Calculated properties

Within MACE-MPA-0 (machine-learned potential), Ba2AuO3 in Immm, No. 71 is found to have a lowest optical phonon at the zone centre (negative if imaginary) of 56.21 cm⁻¹. TiGaTa2C4 in P2/m was studied in DFT-PBEsol, where its volume equals 10.6 Å³ per atom. Within PET-OMAD-S+D3(BJ) (machine-learned potential), AlSCl in P3m1 is found to have a volume of 22.0 Å³ per atom. Within DD-r²SCANH, GaAlN2 in Cm, No. 8 (+2.25% axial strain in the [100] direction) is found to have a computed band gap of 4.87 eV.